{"formula": "KLaZrSnO6", "sg": "I4/mmm", "xc": "PBE", "remark": "doubtful: the cell and its end members may not have kept one structure", "alloy formation enthalpy from the P4/mmm parent compounds KLaSn2O6 and KLaZr2O6 [meV per atom]": -16.43}
{"formula": "K2La2Zr3SnO12", "sg": "I4mm", "xc": "AM05", "remark": "doubtful: it includes the strain energy of another functional's geometry", "alloy formation enthalpy from the P4/mmm parent compounds KLaSn2O6 and KLaZr2O6 [meV per atom]": -9.236}